ωB97X-D3(BJ) predicts that gaseous HfCl3(NC4H8) (name: trichloro(pyrrolidino)hafnium) has a min. Hf-Cl distance (centre to ligand) of 2.337 Å, a longest centre–ligand distance r_max(Hf–Cl) of 2.350 Å, a Hf–N interatomic distance of 1.971 Å, a minimum bond angle θ(Cl–Hf–Cl) of 109 °, a maximum Cl-Hf-Cl angle of 114 ° and a Cl–Hf–N valence angle of 107 °. ωB97X-D3(BJ) predicts that gaseous HfCl3(Me-amd) (name: trichloro(N,N'-dimethylacetamidinato)hafnium) has a min. Hf-Cl distance (centre to ligand) of 2.344 Å, a longest centre–ligand distance r_max(Hf–Cl) of 2.375 Å, a min. Hf-N distance (centre to ligand) of 2.157 Å, a longest centre–ligand distance r_max(Hf–N) of 2.203 Å, a minimum bond angle θ(Cl–Hf–Cl) of 101 ° and a maximum Cl-Hf-Cl angle of 113 °. ωB97X-D3(BJ) predicts that gaseous HfCl4⁺ (doublet, cation of: hafnium tetrachloride) has a min. Hf-Cl distance (centre to ligand) of 2.267 Å, a longest centre–ligand distance r_max(Hf–Cl) of 2.397 Å, a minimum bond angle θ(Cl–Hf–Cl) of 68 ° and a maximum Cl-Hf-Cl angle of 116 °. ωB97X-D3(BJ) gives gaseous HfCl3(O2CH)⁺ (doublet, cation of: trichloro(formato)hafnium) a min. Hf-Cl distance (centre to ligand) of 2.268 Å, a longest centre–ligand distance r_max(Hf–Cl) of 2.425 Å, a distance from central Hf to ligand O of 2.110 Å, a minimum bond angle θ(Cl–Hf–Cl) of 66 °, a maximum Cl-Hf-Cl angle of 114 ° and a smallest angle between Hf–Cl and Hf–O bonds at the same Hf atom of 98 °.